According to DD-PBE0 on HSE06 geometries, As on Ga's site next to Te on As's site in zinc-blende GaAs (F-43m) (charge 0, spin 1/2, about C3v symmetry, nucleus: As with 4 Ga at 2.45 to 2.46 Å, 6.15 Å from the atom with the most spin, mean of 6 alike) (remark: rough, as it's sensitive to the k-mesh) has an arsenic-75 quadrupolar coupling constant CQ of 6.18 MHz.